r2SCAN+rVV10 run on hydroxylated monoclinic HfO2(-111), with 2.3 terminal OH and 2.3 bridging OH per nm², surface Hf atom (bonded to 6 O, and to O of the adsorbate; 1.7 Å below the adsorbate-free surface's top heavy atom) beside the adsorbed product of the step O-H* + O-Hf(OtBu)3* → (O)2Hf(OtBu)2* + tBuOH (earlier: Hf(OtBu)4 binds at O-H and loses OtBu as tBuOH), coverage 0.76 per nm² (remark: the product may have lower forms) finished: shortest bond length Hf-O = 2.06 Å, longest bond length Hf-O = 2.31 Å, bond length Hf-O (to the adsorbate) = 2.26 Å